Calculated properties

Compound	Symmetry	Functional	Bulk modulus B [GPa]
Cu2SbTe	P-6m2	DFT (r2SCAN)	85
Ti5Mn4Ru	P4/mmm	DFT (r2SCAN)	85
LaMg3Ag2	P6/mmm	DFT (r2SCAN)	53
Ag6ZnF8	R-3	DFT (r2SCAN)	78
Y3Ga4Si2	C2/m	DFT (r2SCAN)	90
SrAg4Sb2	R-3m	DFT (r2SCAN)	57
Bi2GeO5	Cmc21	DFT (r2SCAN)	67
Ni5RhPt4	P4/mmm	DFT (r2SCAN)	234